formula & symmetry & case & theory & remark & result \\
\hline
Ti4Bi2Sb5As & Amm2 & +2.4% biaxial strain in the (010) plane, other dimensions held & MS0 & - & density of states within about 0.4 eV of the Fermi level 0.460 states/eV per atom \\
Ba2FeTaO6 & Fm-3m & on the lattice of Ba2AlTaO6 & optB88-vdW & - & density of states within about 0.2 eV of the Fermi level 0.203 states/eV per atom; spin polarisation near the Fermi level 8.17 %; largest spin moment on one atom 3.886 μB \\
SrCaRh$_2$Zn & Imm2, orthorhombic & - & PBEsol & without LO-TO splitting & highest zone-center phonon frequency 226 cm⁻¹ \\
TiAu2 & I4/mmm & +0.8% uniaxial strain along [100] & PBEsol+DMFT & - & largest lasting moment of a d shell in the paramagnet 0.421 μB; largest instantaneous moment of a d shell 1.687 μB; mass enhancement of the quasiparticles 1.484 \\
ordered HfAuIn$_{0.75}$Ga$_{0.25}$ & P-43m, cubic & - & MACE-MPA-0 (machine-learned potential) & - & transverse speed of sound in a polycrystal 1.790 km/s; elastic Debye temperature 212.6 K \\
AgLiCdSiS$_4$ & I-4, tetragonal & - & HSE06 & - & calculated smallest direct gap 3.124 eV; hole mass (harmonic mean over directions) 1.085 m_e; shear modulus (Hill average) 20.48 GPa; Young's modulus (Hill average) 54.18 GPa; elastic constant C11 74.21 GPa; elastic constant C12 48.33 GPa \\
LiCu6Ge & P-6m2 & on the lattice of PdCu6Ge & PBEsol & - & resistivity from phonons at 300 K (in the basal plane) 11.97 μΩ cm; resistivity from phonons at 300 K (along c) 7.259 μΩ cm; electron-phonon coupling constant λ 0.340; electrons' mean free path at 300 K 12.31 nm \\
In$_2$GeTe & I-42d, tetragonal & biaxial ε$_∥$ = +1.6%, (001) plane & vdW-DF-cx & - & energy relative to the unstrained cell 1.953 meV/atom; mean in-plane stress, positive in tension 0.756 GPa \\